Simulation summary

PET-OMat-S (machine-learned potential) run on tetragonal AgAlTe₂ (I-42d, no. 122), +1.6% biaxial strain in the (001) plane finished: total energy per atom referenced to zero strain = 2.035 meV per atom, ⟨σ∥⟩ (tension positive) = 0.597 GPa
Stillinger-Weber (force field) run on monoclinic ordered Hg₀.₂Zn₀.₈S₀.₆Se₀.₄ (Cm, no. 8), +1% biaxial strain in the (0001) plane finished: total energy per atom referenced to zero strain = 1.522 meV per atom, ⟨σ∥⟩ (tension positive) = 1.150 GPa
DFT-r2SCAN run on tetragonal Co₂Si₂Zr (I4/mmm, no. 139), -3% biaxial strain in the (001) plane (remark: doubtful: it includes the strain energy of another functional's geometry) finished: total energy per atom referenced to zero strain = 40.08 meV per atom
GFN1-xTB (tight binding) run on monoclinic GeN₄Si₂ (P2₁/m, no. 11), -0.8% uniaxial strain along [010] finished: total energy per atom referenced to zero strain = 0.717 meV per atom, uniaxial tensile stress (negative in compression) = -2.436 GPa